Simulation summary

SrFe2P4 (I4/mmm), neutral P-on-Fe antisite, 28-atom cell, from the pure elements; HSE06 (remark: doubtful: it includes the strain energy of another functional's geometry); energy of formation 1.64 eV
PuAs (Fm-3m); PBEsol+SOC; magnetic moment 2.27 Bohr magnetons per atom; vs experiment: saturation moment per atom 0.335 μB